Simulation summary

When the neutral Va_Ti defect in monoclinic La2 O7 Ti2 (C2/m) (relative to the pure elements, supercell of 33 atoms) is calculated with DFT (PBEsol), the E_form is 12.8 eV.
We ran SevenNet-0 (machine-learned potential) on the neutral Va_Mg defect in hexagonal Al1 Au2 Mg3 Y3 (P-62m) (relative to the pure elements, supercell of 27 atoms) and found that its E_form is 0.5 eV.
We ran DFT-LDA on the neutral Va_Sn defect (4-fold site) in tetragonal Au1 Sn3 Sr2 Zn4 (P-4m2) (relative to the pure elements, supercell of 30 atoms) (remark: doubtful: it includes the strain energy of another functional's geometry) and found that its E_form is 1.7 eV.
We ran HSE06 hybrid DFT on a neutral H vacancy in K2LiAlH6 (Fm-3m) (40-atom cell, from the pure elements) (remark: doubtful: it includes the strain energy of another functional's geometry) and found that its E_form is 1.4 eV.
We ran r2SCAN meta-GGA on the neutral Va_Mg defect in half-Heusler MgCuSb (relative to the pure elements, supercell of 24 atoms) and found that its E_form is 1.0 eV.
When the neutral Va_Sb defect (next to 2 Al and 2 Ga) in tetragonal ordered Ga0.75Al0.25Sb (P-4m2) (relative to the pure elements, supercell of 32 atoms) is calculated with r²SCAN+D4, the E_form is 3.6 eV.
We ran HSE06 hybrid DFT on the neutral Va_Eu defect in tetragonal Eu1 Rh1 Si3 (I4mm) (relative to the pure elements, supercell of 25 atoms) (remark: doubtful: it includes the strain energy of another functional's geometry) and found that its E_form is 4.1 eV.
We ran PET-OMat-S (machine-learned potential) on a neutral Ge vacancy (next to 3 Si and 1 Sn) in SnGe3Si (Cm) (30-atom cell, from the pure elements) and found that its E_form is 1.2 eV.